Calculated properties

compound	space group	functional	remark	total energy with respect to the Imm2 structure [meV/atom]
orthorhombic Cu2GeSe3	Cmc21	r²SCAN	-	11.82
monoclinic Al2SSe2	C2/m	vdW-DF-cx	doubtful: it includes the strain energy of another functional's geometry	7.78